compound  symmetry  method  density of states within about 0.4 eV of the Fermi energy [states/eV per atom]
trigonal Zr6CN  No. 163  LDA  0.911